DFT results

formula  system  method  remark  quadrupole coupling eQVzz/h of ⁹¹Zr [MHz]
AlN  Zr$_\text{Al}$, charge 0, spin 1/2, about Cs symmetry, nucleus: Zr with 5 N at 2.06 to 2.74 Å, part of the defect and with the most spin  PBEsol on HSE06 geometries  not checked against measurements  -23.2